DFT results

We ran rev-vdW-DF2 on surface-bound SiF3I on silicon-terminated NbSi2(10-12) and found that its smallest bond length between I of the adsorbate and Nb of the surface is 3.12 Å, its internal F-Si bond length of the adsorbate is 1.58 Å and its internal Si-I bond length of the adsorbate is 2.47 Å.